DFT results

Q: What does DFT (r2SCAN) give for In1 Ir1 Tb4 in F-43m?
A: The optical dielectric constant (real part, 633 nm) is 4.1 and the imaginary relative permittivity (2nk) at 633 nm is 15.

Task: estimate the DFT (r2SCAN) result for Ga4 Mg6 Sr1 in P-6m2.
Answer: Sr 4d partial density of states at the Fermi level per eV per Sr atom 0.38, Ga 4s partial density of states at the Fermi level per eV per Ga atom 0.058 and Ga 4p partial density of states at the Fermi level per eV per Ga atom 0.48

Task: estimate the DFT (r2SCAN) result for F2 Ga2 Ge1 O4 in Pnma.
Answer: computed smallest valence-to-conduction band separation at the same k-point 3.83 eV

Task: estimate the r2SCAN+rVV10 result for AgInTiTe3 in P21/m.
Answer: optical dielectric constant (real part, 633 nm) 11 and imaginary relative permittivity (2nk) at 633 nm 19